First-principles data

compound	symmetry	system	functional	remark	result
NH4AgZn2F6	Pmn21	-	r²SCAN	-	calculated E_gap 2.81 eV
La4Ga6BrF	R3m	-	r2SCAN+rVV10	-	average surface energy of the equilibrium crystal shape 0.68 J m-2; largest {hkl} Wulff area fraction 57 %; degree of flatness of the equilibrium particle shape 3.13; elongation of the equilibrium morphology 1; particle sphericity from the Wulff construction 0.76; 5 nm particle formation energy -1.206 eV/atom
LaPrNi8Ru2	Pmm2	-	r²SCAN	-	atomic volume 14.8 A^3/atom
TlSbO4	P2/c	-	an optimally tuned hybrid (PBE-based, with a spin-orbit correction)	-	calculated lowest direct band gap minus fundamental band gap from the optimally tuned hybrid 0.40 eV
Ca4La6IrPd39Al10	Pmm2	(201) surface	r²SCAN	-	surface energy σ 1.51 J m-2
Ni2ZnGe3	R-3m	-	r²SCAN	-	atomic volume 14.8 A^3/atom
CeAg2O3	C2/m	-	HSE06	-	calculated E_gap 3.01 eV
KSc6Zr2N9	P-3m1	He_i center	r²SCAN	-	ΔM_tot of the cell on adding one He atom 0.00 Bohr magnetons
NaSr3SiS3	I-43m	-	r²SCAN	-	net magnetization 0.00 μB per atom
Ni2VRe2SbO14	P3	-	r2SCAN+U+rVV10	-	atomic volume 12.7 A^3/atom
La2ScZrNi4	Pmm2	-	r²SCAN	-	net magnetization 0.00 μB per atom
Ni2Cu2Zn3Ge	R-3m	(11-20) face	RPBE	relaxed again to a volume 9% larger than its try's	RPBE adsorption energy of H -0.11 eV